First-principles data

[r2SCAN] Li6BeN3 (space group R-3m) (remark: the magnetic order is undecided): magnetic moment = 0.10 Bohr magnetons per atom